compound & space group & functional & modulus of rigidity (G) [GPa] & Young's modulus [GPa] \\
\hline
Sr5Al9 & R-3m & r²SCAN & 35 & 84 \\
AuGaO₂ (gold gallium oxide) & No. 194 & r²SCAN & 60 & 162 \\
Sr₃TeO₄Br₂ & No. 38 & r²SCAN & 16 & 41 \\
V3Cr2B6 & Cmmm & r²SCAN & 243 & 575 \\
Ba₂CdRuO₆ (barium cadmium ruthenium oxide) & No. 225 & r²SCAN & 52 & 139 \\
Heusler ScCo₂Sn & - & r²SCAN & 88 & 213 \\
CoGa₂O₄ (cobalt gallium oxide) & No. 227 & r2SCAN+U & 81 & 214 \\
K₂Sn₂S₅ (potassium tin sulfide) & No. 15 & r2SCAN+rVV10 & 17 & 43 \\
YPt₂Si (yttrium platinum silicide) & No. 62 & r²SCAN & 56 & 149 \\
Li₄Ni₃Co(PO₄)₄ & No. 6 & r2SCAN+U & 65 & 162 \\
intermetallic WMn & No. 221 & r²SCAN & 60 & 163 \\
Na₂VO₃ (sodium vanadium oxide) & No. 62 & r2SCAN+U & 38 & 98 \\
CuS₂ (copper sulfide) & No. 205 & r²SCAN & 37 & 98 \\
C15 TaCo₂ & - & r²SCAN & 101 & 264 \\
CaPbTe₂ (calcium lead telluride) & No. 166 & r2SCAN+rVV10 & 25 & 64 \\
Cs₃Mg₂Cl₇ (cesium magnesium chloride) & No. 139 & r²SCAN & 11 & 29 \\